Calculated properties

At the level of a mean-field microkinetic model on RPBE//rev-vdW-DF2 (worse than guessing on published processes), Ti(N(CH3)2)4/SiH3CH3 thermal ALD of Ti5Si3 on Si/Ti-terminated Ti5Si3(0001) (doses: 10 Pa for 2 s then 100 Pa for 10 s, with 5 s purges) (remark: this model missed its lab check; the model has no sink for the precursor's carbon, so any that stays limits growth; saturation is unsure, as dense layers rebuild the surface; no growth of Ti5Si3; that may be false, as this functional puts deposition too far uphill) shows a net Si deposition per ALD cycle at 100 °C of 0.00 atoms/nm², a net Ti deposition per ALD cycle at 100 °C of 0.00 atoms/nm², a net Si deposition per ALD cycle at 200 °C of 0.00 atoms/nm² and a net Ti deposition per ALD cycle at 200 °C of 0.00 atoms/nm². At the level of a mean-field microkinetic model on r2SCAN+rVV10//rev-vdW-DF2 (worse than guessing on published processes), thermal ALD of TiSi2 on Si-terminated C49-TiSi2(021) (axes a < c < b) from Ti(N(CH3)2)3Cp, then SiH4, then H2 (doses: 10 Pa for 2 s then 100 Pa for 10 s then 100 Pa for 10 s, with 5 s purges) (remark: this model missed its lab check; the model has no sink for the precursor's carbon, so any that stays limits growth; no growth of TiSi2, with solid Si3N4 favoured; that may be false, as this functional puts deposition too far uphill) shows a net Si deposition per ALD cycle at 400 °C of 0.00 atoms/nm² and a net Ti deposition per ALD cycle at 400 °C of 0.00 atoms/nm². According to a mean-field microkinetic model on rev-vdW-DF2 (worse than guessing on published processes), thermal ALD of TiSi on Si-terminated TiSi(210) (axes b < c < a) from TiCpCl3, then SiHCl3, then H2 (doses: 10 Pa for 2 s then 100 Pa for 10 s then 100 Pa for 10 s, with 5 s purges) (remark: this model missed its lab check; the model has no sink for the precursor's carbon, so any that stays limits growth; some by-products' volatility is assumed; no growth of TiSi, with solid TiC favoured; that may be false, as this functional puts deposition too far uphill) has a net Si deposition per ALD cycle at 100 °C of 0.00 atoms/nm², a net Ti deposition per ALD cycle at 100 °C of 0.00 atoms/nm², a net Si deposition per ALD cycle at 200 °C of 0.00 atoms/nm² and a net Ti deposition per ALD cycle at 200 °C of 0.00 atoms/nm².